Computed values

Ga₂AlBAs₄ [Pm], +0.75% uniaxial strain along [100] by GGA-PBE => a 5.608 Å, lattice constant b 3.872 Å, c-axis length 7.796 Å, mass per unit volume 4.679 g/cm3, ⟨d_NN⟩ 2.301 Å, shortest Al–neighbor distance in the first coordination shell 2.443 Å
BiRuO₃ [R3c], -1.5% uniaxial strain along [0001] by GGA-PBEsol => a 5.756 Å, c-axis length 12.23 Å, mass per unit volume 10.17 g/cm3, ⟨d_NN⟩ 2.097 Å, shortest O–neighbor distance in the first coordination shell 2.032 Å, maximum distance from O to its first-shell neighbors 2.053 Å
FeCoO₄, nanosheet by GGA-PBEsol => a 2.789 Å, lattice constant b 4.823 Å, ⟨d_NN⟩ 1.867 Å, geometric thickness (center to center of the outermost atoms) 1.938 Å
Ba2YCu5S6 [C2/m], -1.5% biaxial strain in the (100) plane by GGA-PBE => a 14.06 Å, lattice constant b 3.990 Å, c-axis length 10.10 Å, mass per unit volume 5.121 g/cm3, ⟨d_NN⟩ 2.443 Å, shortest Y–neighbor distance in the first coordination shell 2.709 Å
Ti₃NbN₄ [P4/mmm] by GGA-PBE => a 3.041 Å, c-axis length 8.593 Å, mass per unit volume 6.114 g/cm3, ⟨d_NN⟩ 2.116 Å, shortest N–neighbor distance in the first coordination shell 2.105 Å, maximum distance from N to its first-shell neighbors 2.192 Å
ordered Sn₁.₅Ge₀.₅SiN₄ [Pm], +0.75% uniaxial strain along [010] by GGA-PBE => a 8.309 Å, lattice constant b 3.228 Å, c-axis length 8.338 Å, mass per unit volume 5.095 g/cm3, ⟨d_NN⟩ 1.857 Å, shortest N–neighbor distance in the first coordination shell 1.732 Å
TiTaGe2 [Pmm2], -2% biaxial strain in the (100) plane by GGA-PBEsol => a 3.050 Å, lattice constant b 4.131 Å, c-axis length 5.056 Å, mass per unit volume 9.753 g/cm3, ⟨d_NN⟩ 2.681 Å, shortest Ge–neighbor distance in the first coordination shell 2.671 Å
rock-salt NbC [Fm-3m] by GGA-PBE => a 4.487 Å, mass per unit volume 7.713 g/cm3, ⟨d_NN⟩ 2.244 Å [measured: a = 4.47 Å (face centered cubic), density 7.85 g/cm³ (face-centred cubic, theoretical density)]